Crystal & Space group & Case & Functional & Remark & Result \\
\hline
orthorhombic Y$_3$SbO$_7$ & Cmcm & n-type carriers & r²SCAN with spin–orbit coupling & - & maximum PF/τ at 300 K 3.0 ×10¹⁰ W/(m K² s); maximum PF/τ at 600 K 8.2 ×10¹⁰ W/(m K² s); maximum PF/τ at 900 K 14 ×10¹⁰ W/(m K² s) \\
Bi2Se2S & R3m & - & r²SCAN with spin–orbit coupling & The undoped crystal's own electrons and holes change the coefficient by 10 μV/K or more up to 10¹⁸ per cm³ at 300 K, up to 10¹⁹ at 600 K and up to 10²⁰ at 900 K, and the second set's often at heavier doping and lower temperature too. Those values, of which some even have their sign reversed, hang on the gap, and on giving electrons and holes the same relaxation time. r2SCAN usually makes a gap too narrow. HSE06 gives these bands a gap of 0.38 eV & intrinsic σ/τ along the a axis at 300 K 0.015 ×10¹⁸ per Ω m s; intrinsic σ/τ along the a axis at 600 K 0.51 ×10¹⁸ per Ω m s; intrinsic σ/τ along the a axis at 900 K 2.2 ×10¹⁸ per Ω m s; c-axis electrical conductivity per relaxation time σ/τ of the undoped material at 300 K 0.0043 ×10¹⁸ per Ω m s; c-axis electrical conductivity per relaxation time σ/τ of the undoped material at 600 K 0.12 ×10¹⁸ per Ω m s; c-axis electrical conductivity per relaxation time σ/τ of the undoped material at 900 K 0.47 ×10¹⁸ per Ω m s \\